Formula	Space group	Case	Functional	Work function Φ [eV]
(112̄0) Ru₃V₂Ge₂ surface	R3m, No. 160	slab thickness = 4.1 Å	DFT (PBEsol)	4.52
(101) Ta₃B₂ surface	P4/mbm, No. 127	slab thickness = 8.7 Å	DFT (PBEsol)	4.02